{"compound": "orthorhombic Cl", "space_group": "Pbca, orthorhombic", "system": "pressure: 8 GPa", "method": "HSE06+BSE", "Eb (lowest direct exciton) [eV]": 0.995}
{"compound": "tetragonal Zr₄RuNi", "space_group": "P4/mmm, tetragonal", "method": "PET-OMat-S (machine-learned potential)", "elastic stiffness constant C44 [GPa]": 42.42, "VRH Poisson's ratio": 0.330, "longitudinal acoustic velocity (polycrystalline average) [km s⁻¹]": 4.929, "aggregate shear-wave velocity VS [km s⁻¹]": 2.485, "θD from the mean sound velocity [K]": 311.6}
{"compound": "trigonal Ge₃Si₈C", "space_group": "P3m1, trigonal", "method": "HSE06", "computed band gap [eV]": 0.00}
{"compound": "tetragonal Ca₃Cu₂O₄Cl₂", "space_group": "I4/mmm, tetragonal", "system": "-1% (100) biaxial strain", "method": "rev-vdW-DF2", "mean density of states in a window of roughly ±0.4 eV centred on EF [states/eV per atom]": 0.144}
{"compound": "Ti3WCu2", "space_group": "P4/mmm", "method": "PBEsol", "mean density of states in a window of roughly ±0.2 eV centred on EF [states/eV per atom]": 1.190, "G_Hill [GPa]": 50.35, "Hill-averaged Young's modulus [GPa]": 136.4, "elastic stiffness constant C11 [GPa]": 213.7, "elastic stiffness constant C12 [GPa]": 142.1, "elastic stiffness constant C13 [GPa]": 133.6}
{"compound": "Rh6Pt", "space_group": "C2/m", "system": "+0.8% uniaxial strain along [010]", "method": "r2SCAN", "longest Rh–neighbour distance in the first coordination sphere [angstrom]": 2.738, "average transverse strain [%]": -0.251}
{"compound": "triclinic C₂₆H₁₈Se₂", "space_group": "P1̄, triclinic", "system": "pressure: 1 GPa", "method": "HSE06+D3(BJ)", "min. optical phonon freq. at Γ (imag. as negative) [cm^-1]": 35.67}
{"compound": "rhombohedral Hf₂NbMn₃", "space_group": "R3̄m, rhombohedral", "method": "MACE-MPA-0 (machine-learned potential)", "min. optical phonon freq. at Γ (imag. as negative) [cm^-1]": 100.9}